First-principles data

| formula | symmetry | system | functional | mean outward displacement of first-shell atoms from the defect site [Å] | maximum host-atom displacement [Å] |
|---|---|---|---|---|---|
| LiIO₃ | P6₃ | neutral Li vacancy (VLi), 30-site supercell | DFT-PBE | 0.149 | 0.547 |
| Sn₂GeSiO₈ | Cmm2 | neutral Sn vacancy (VSn) (site 2 of 2), 24-site supercell | DFT-PBEsol | 0.065 | 0.109 |
| half-Heusler TiNiSn | F-43m | neutral Ni vacancy, 24-atom cell | DFT-PBE | -0.049 | 0.081 |
| MoVS₂Te₂ | P3m1 | neutral vanadium vacancy (Vac_V), 24-site supercell | PBE+D3(BJ) | -0.047 | 0.153 |
| ordered GaP₀.₈As₀.₂ | Cm | neutral P vacancy (VP) (site 4 of 4), 30-site supercell | DFT-PBEsol | -0.187 | 0.534 |
| W₂MoGe₂Si₄ | Cm | neutral Mo-on-Ge antisite defect (MoGe) (next to 3 Ge, 3 Mo, 2 Si and 2 W), 27-site supercell | DFT-PBEsol | -0.006 | 0.071 |
| Sc₂AlN₃ | Immm | neutral N vacancy (VN) (site 2 of 2), 30-site supercell | DFT-PBE | 0.071 | 0.129 |
| cubic RbCdF₃ | - | neutral Cd vacancy (VCd), 40-site supercell | DFT-PBEsol | 0.136 | 0.252 |
| Ga5AlAs6 | Pm | neutral Ga vacancy (site 1 of 5), 24-atom cell | DFT-r2SCAN | -0.118 | 0.173 |
| AlGa₂N₃ | Imm2 | neutral N vacancy (VN) (next to 1 Al and 3 Ga), 30-site supercell | DFT-r2SCAN | -0.056 | 0.145 |
| Ge3Si3N8 | Pm | neutral Si vacancy (site 3 of 3), 28-atom cell | DFT-PBEsol | 0.086 | 0.207 |
| ordered Sn₀.₂Si₀.₁Ge₀.₇ | Cm | neutral Ge vacancy (VGe) (site 7 of 7), 30-site supercell | DFT-r2SCAN | -0.268 | 0.311 |
| ordered MgS₀.₅Se₀.₅ | I-4m2 | neutral S vacancy (VS), 32-site supercell | DFT-PBE | -0.130 | 0.300 |
| Hf₈N₅ | P-4m2 | neutral Hf vacancy (VHf) (site 2 of 4), 26-site supercell | DFT-r2SCAN | 0.035 | 0.127 |
| SrAl₄ | I4/mmm | neutral Al vacancy (VAl) (4-fold site), 45-site supercell | DFT-r2SCAN | -0.101 | 0.104 |
| ordered Hf₀.₂₅Zr₀.₇₅O₂ | P-4m2 | neutral Hf vacancy (VHf), 48-site supercell | DFT-PBE | 0.117 | 0.200 |
| SnGe3Se2Te2 | R3m | neutral Se vacancy (next to 3 Ge and 3 Sn), 32-atom cell | rev-vdW-DF2 | -0.137 | 0.226 |
| ordered GaSe₀.₇₅S₀.₂₅ | P3m1 | neutral Se vacancy (VSe) (site 1 of 3), 32-site supercell | PBE+D3(BJ) | -0.215 | 0.221 |
| Mg3ZnF8 | Immm | neutral F vacancy (site 1 of 3), 36-atom cell | DFT-PBEsol | 0.033 | 0.043 |
| NaTiO₂ | R3m | neutral O vacancy (VO) (3-fold site), 28-site supercell | DFT-r2SCAN | -0.051 | 0.055 |
| ordered Ga₀.₇₅Al₀.₂₅As | Pmm2 | neutral Ga vacancy (VGa) (site 2 of 2), 32-site supercell | DFT-PBEsol | -0.262 | 0.264 |
| NaLiY₂O₄ | P2₁ | neutral Na-on-Y antisite defect (NaY) (site 2 of 2), 32-site supercell | DFT-PBEsol | 0.113 | 0.432 |
| CoNiSi4 | R-3m | neutral Co-on-Ni antisite, 48-atom cell | DFT-PBE | -0.029 | 0.041 |
| ordered Ga₀.₅Al₀.₅Sb | P3m1 | neutral Sb-on-Ga antisite defect (SbGa) (site 3 of 3), 36-site supercell | DFT-PBEsol | 0.263 | 0.316 |
| TiNbW₂Al₁₂ | I4/mmm | neutral Ti-on-W antisite defect (TiW), 32-site supercell | DFT-PBEsol | -0.006 | 0.022 |
| CdZn₃S₂Se₂ | P3m1 | neutral Se vacancy (VSe) (next to 3 Cd and 1 Zn), 32-site supercell | DFT-PBEsol | -0.266 | 0.554 |
| In3GaSe3S | P3m1 | neutral S vacancy, 32-atom cell | PBE+D3(BJ) | -0.231 | 0.232 |
| MnPd₂Li | Fm-3m | neutral Mn-on-Pd antisite defect (MnPd), 32-site supercell | DFT-PBEsol | 0.047 | 0.055 |
| ilmenite-type MnNiO₃ | R-3 | neutral Mn vacancy (VMn), 40-site supercell | DFT-PBEsol | 0.139 | 0.234 |
| SrAgAs | P6₃/mmc | neutral As-on-Ag antisite defect (AsAg), 24-site supercell | DFT-r2SCAN | 0.115 | 0.115 |
| Ti₂HfCN₂ | Imm2 | neutral N vacancy (VN) (site 1 of 2), 30-site supercell | DFT-r2SCAN | 0.074 | 0.097 |
| MgZn3O4 | Amm2 | neutral O vacancy (next to 2 Mg and 2 Zn), 32-atom cell | DFT-PBEsol | -0.108 | 0.208 |